First-principles data

Compound, System, Theory, Remark, Shortest nonbonded distance from adsorbate H to surface H [Å], Largest change in Cl-H bond length on adsorption [Å]
"HCl adsorbed on Si(100)-(2×1), with one NH2 and one H on each dimer, and every NH2 on the same side of the row", "coverage 0.85 per nm², intact", r2SCAN+rVV10, "at best metastable, as a reacted form is lower in r2SCAN+rVV10", 1.71, 0.018